Pd₂Cu₃Au₃ in P2/m / MN12-L / N(E) within ~0.2 eV of E_F 0.405 states/eV per atom
In₃NAs₂ in P3m1, under 4 GPa pressure / PBEsol / calculated E_gap 0.00 eV
Ti₅Al₁₁ in P4mm, uniaxial strain ∥ [110]: +3.6% / EAM (force field) / cell volume per atom 16.9 Å3/atom
SrIrRhO₆ in P312 / optB88-vdW / N(E) within ~0.4 eV of E_F 0.683 states/eV per atom / spin polarization ratio near the Fermi energy 8.14 % / largest local magnetic moment (spin contribution) 0.726 μ_B
ZnSnSCl₂ in Cmcm, uniaxial strain ∥ [001]: +0.8% / r2SCAN+rVV10 / cell volume per atom 22.4 Å3/atom
C7H7BrO4 in P-1 / r2SCAN+D4 / calculated smallest valence-to-conduction band gap at the same k-point 3.054 eV
Cd₂HgSe₃ in I4/mmm / r2SCAN / cell volume per atom 23.3 Å3/atom
C₄H₈N₂O₂Se in P1̄, +3% axial strain along [010] at fixed cross-section / DSH / calculated E_gap 5.13 eV